First-principles data

Hf₅Te (C2/m) was studied in HSE06, where its ΔHf equals -0.16 eV atom⁻¹.

Within MS-B86bl, InGaO₃ (Cmc2₁) (+0.75% uniaxial strain along [100]) is found to have a calculated minimum direct band gap of 1.998 eV. Experimentally, unstrained InGaO3 (β-Ga2O3 type, C2/m) has a band gap of 3.3 eV (approximate).